Computed values

Calculations on Na substituting for Sc in CrB-type ScSi in Cmcm (1 in 14) with r2SCAN+SOC yield a density of states within about 0.4 eV of the Fermi energy of 0.481 states/eV per atom.